Calculations on gaseous InMe2(OMe) (name: methoxodimethylindium) with binary-encounter-Bethe (BEB) theory on G0W0 levels//ωB97X-D3(BJ) (remark: not checked against measurements) yield a σ_ion (total, electron impact, 10 eV) of 0.121 Å², a σ_ion (total, electron impact, 12 eV) of 0.822 Å², a σ_ion (total, electron impact, 15 eV) of 2.33 Å², a σ_ion (total, electron impact, 20 eV) of 5.83 Å², a σ_ion (total, electron impact, 30 eV) of 10.8 Å² and a σ_ion (total, electron impact, 50 eV) of 15.1 Å².
Calculations on gaseous BCpMe2⁺ (doublet, cation of: (cyclopentadienyl)dimethylborane) with ωB97X-D3(BJ) yield a Hirshfeld charge q(B) of 0.24 e, a Hirshfeld partial charge on the cyclopentadienyl (Cp) ligand of 0.73 e, a Hirshfeld charge on each CH3 ligand of 0.02 e, a spin population (Hirshfeld) of the boron atom of 0.01, an integrated spin density on the cyclopentadienyl moiety (Hirshfeld partitioning) of 0.98 and a Hirshfeld spin density on each methyl ligand of 0.